First-principles data

FeTi2Ga2 in P4/mbm by MS-PBEl => mean atomic volume 15.2 A^3/atom
HI$_3$ in P2$_1$/m, #11, under 4.5 GPa by rev-vdW-DF2 => mean atomic volume 27.9 A^3/atom